Crystal  Symmetry  Method  Result  experiment
lanthanum diarsenide  No. 14  r²SCAN+rVV10  density ρ 6.37 g/cm³; ΔE vs. competing phases -30 meV atom⁻¹; E_coh per atom 4.70 eV per atom  LaAs2 (high-temperature LaAs2 type (above 750 C), C2/c): density = 6.389 g/cm³ (B2/b setting, gamma = 135.16 deg, X-ray diffraction)
Bi2MgMnO6  R3  r²SCAN+U  density ρ 8.24 g/cm³; ΔE vs. competing phases 11 meV atom⁻¹  -
Tm2CdS4  Fd-3m  r2SCAN meta-GGA  density ρ 5.60 g/cm³; ΔE vs. competing phases -19 meV atom⁻¹  density = 5.63 g/cm³ (spinel)
RbAu3S2  P-3m1  r2SCAN meta-GGA  density ρ 7.26 g/cm³; ΔE vs. competing phases -11 meV atom⁻¹; E_coh per atom 3.33 eV per atom  -
TaCoB  No. 62  DFT (PBE)  density ρ 12.69 g/cm³; ΔE vs. competing phases 6 meV atom⁻¹; E_coh per atom 7.09 eV per atom; DOS(E_F) 0.79 per eV per atom  -
LiMnAs  No. 93  r2SCAN meta-GGA  density ρ 4.22 g/cm³; ΔE vs. competing phases 31 meV atom⁻¹; E_coh per atom 3.24 eV per atom  LiMnAs (LiMnP type, P4/nmm): density = 4.02 g/cm³ (measured density)
YPtGa2  No. 63  r2SCAN meta-GGA  density ρ 9.60 g/cm³; E_coh per atom 4.89 eV per atom; DOS(E_F) 0.35 per eV per atom  -
LiB6C  No. 38  DFT (PBE)  density ρ 2.33 g/cm³; E_coh per atom 6.12 eV per atom  -
chlorine oxide trifluoride  No. 14  r²SCAN+rVV10  density ρ 2.61 g/cm³; ΔE vs. competing phases 8 meV atom⁻¹; E_coh per atom 1.96 eV per atom  -
MnNi6AlH  No. 99  r2SCAN meta-GGA  density ρ 7.98 g/cm³; ΔE vs. competing phases 18 meV atom⁻¹; E_coh per atom 4.41 eV per atom; DOS(E_F) 0.51 per eV per atom  -
BiMg2VO6  No. 63  r2SCAN meta-GGA  density ρ 5.07 g/cm³; ΔE vs. competing phases 6 meV atom⁻¹; E_coh per atom 5.22 eV per atom  density = 5.093 g/cm³ (single crystal, calculated from X-ray cell, single-crystal X-ray diffraction)
ScMnCo4  No. 187  r2SCAN meta-GGA  density ρ 6.90 g/cm³; ΔE vs. competing phases 108 meV atom⁻¹; E_coh per atom 4.49 eV per atom; DOS(E_F) 0.59 per eV per atom  -
BaHoFe2O5  No. 123  DFT (PBE)  density ρ 7.12 g/cm³; ΔE vs. competing phases 88 meV atom⁻¹; DOS(E_F) 0.58 per eV per atom  -
PtSnBr6  No. 148  rev-vdW-DF2  density ρ 5.64 g/cm³; ΔE vs. competing phases 58 meV atom⁻¹  -
rubidium tetrathiotungstate  No. 40  r²SCAN+rVV10  density ρ 3.56 g/cm³; ΔE vs. competing phases 53 meV atom⁻¹; E_coh per atom 4.31 eV per atom  -
ScZrGe  No. 62  r2SCAN meta-GGA  density ρ 5.49 g/cm³; ΔE vs. competing phases 132 meV atom⁻¹; E_coh per atom 5.21 eV per atom; DOS(E_F) 0.64 per eV per atom  -
Cs2Sn2Se2S3  No. 15  r²SCAN+rVV10  density ρ 4.51 g/cm³; ΔE vs. competing phases 13 meV atom⁻¹; E_coh per atom 3.48 eV per atom  -
LuBiF6  No. 67  r2SCAN meta-GGA  density ρ 7.49 g/cm³; E_coh per atom 4.94 eV per atom  -
strontium dihydroxide  No. 8  r²SCAN+rVV10  density ρ 3.10 g/cm³; ΔE vs. competing phases 48 meV atom⁻¹; E_coh per atom 4.43 eV per atom  -
MnP-type iron monoarsenide  -  DFT (PBE)  density ρ 8.03 g/cm³; ΔE vs. competing phases -20 meV atom⁻¹; E_coh per atom 4.16 eV per atom; DOS(E_F) 0.22 per eV per atom  density = 7.85 g/cm³ (300 K)
SrRh3B  No. 221  DFT (PBE)  density ρ 8.65 g/cm³; ΔE vs. competing phases 101 meV atom⁻¹; E_coh per atom 5.30 eV per atom; DOS(E_F) 0.86 per eV per atom  -
MnWI5  No. 40  r²SCAN+U  density ρ 4.44 g/cm³  -
Bi2Mn2Se5  No. 166  r2SCAN meta-GGA  density ρ 6.03 g/cm³; ΔE vs. competing phases 20 meV atom⁻¹; E_coh per atom 3.27 eV per atom  -
B2 HfPt  Pm-3m  r2SCAN meta-GGA  density ρ 17.03 g/cm³; E_coh per atom 7.03 eV per atom; DOS(E_F) 0.71 per eV per atom  -